Task: estimate the r2SCAN meta-GGA result for MnFeCoSi (P42/mmc).
Answer: theoretical band gap 0.00 eV

Task: estimate the r2SCAN meta-GGA result for Fe₅N₄ (R3m).
Answer: max. atomic moment 3.38 μB and net magnetization 0.00 T

Q: What does r²SCAN+U give for NiFeO(AsO4) (C2/c)?
A: The largest altermagnetic band splitting is 0.43 eV, the avg. altermagnetic splitting ΔE_avg is 0.103 eV and the energy of the lowest non-altermagnetic order relative to the lowest altermagnetic order is 11.8 meV per magnetic atom.

Task: estimate the r²SCAN+U result for perovskite manganese titanate.
Answer: largest altermagnetic band splitting 0.18 eV, avg. altermagnetic splitting ΔE_avg 0.033 eV and energy of the lowest non-altermagnetic order relative to the lowest altermagnetic order 2.9 meV per magnetic atom

Q: What does r2SCAN meta-GGA give for Ta₃Cr₃BP₂ (P6̄2m)?
A: The mass per unit volume is 11.36 g/cm^3, the energy relative to the most stable decomposition products is 47 meV per atom, the cohesive energy is 5.87 eV atom⁻¹ and the DOS at the Fermi level is 0.17 per eV per atom.

Task: estimate the the learned potential PET-OMATPES, at its own relaxed structure and not DFT's result for CsFeOs₂O₈ (P3̄m1).
Answer: V_0 (MLIP-relaxed structure) 19.22 Å3/atom, MLIP formation energy (MLIP-relaxed structures) -1.160 eV atom⁻¹ and ML-potential decomposition energy (negative if stable, all structures relaxed with the same potential) 138 meV per atom

Q: What does r2SCAN meta-GGA give for NdZn₃As₃ (P6₃/mmc) (remark: 4f moments left out)?
A: The magnetic moment is 0.00 Bohr magnetons per atom.

Q: What does r2SCAN meta-GGA give for Cs3GeF7 (P4/mbm)?
A: The heat of formation is -2.99 eV atom⁻¹.

Task: estimate the r²SCAN linear response, mean field result for perovskite KNiF3 (Pm-3m) (transition: Néel).
Answer: mean-field Néel temperature T_N from linear-response theory 406 K

Q: What does r2SCAN meta-GGA give for Nb₂In₁₅S₃ (P6̄m2)?
A: The mass per unit volume is 6.87 g/cm^3, the cohesive energy is 3.21 eV atom⁻¹ and the DOS at the Fermi level is 0.36 per eV per atom.

Q: What does r2SCAN meta-GGA give for UReOs (Cmcm) (no spin)?
A: The mass per unit volume is 19.28 g/cm^3, the cohesive energy is 7.08 eV atom⁻¹ and the DOS at the Fermi level is 1.723 per eV per atom.

Task: estimate the r2SCAN meta-GGA result for CeSbSe (P4/nmm).
Answer: mean atomic volume 27.4 Å3/atom

Task: estimate the r²SCAN+rVV10 result for sodium iodate (Pc).
Answer: mass per unit volume 4.11 g/cm^3 and cohesive energy 3.17 eV atom⁻¹
As measured, NaIO3 (orthorhombic, Pnma) has a density of 4.277 g/cm³ (290.65 K).

Task: estimate the r²SCAN+rVV10 result for tantalum arsenide (I4₁md).
Answer: magnetic moment 0.00 Bohr magnetons per atom

Task: estimate the r2SCAN meta-GGA result for vanadium monoxide (Cmcm).
Answer: heat of formation -2.22 eV atom⁻¹
Experiment gives VO (Fm-3m) a formation enthalpy of -440 kJ/mol (298 K).

Task: estimate the r²SCAN+rVV10 result for Ba2HfTiS6 (Cm).
Answer: magnetic moment 0.00 Bohr magnetons per atom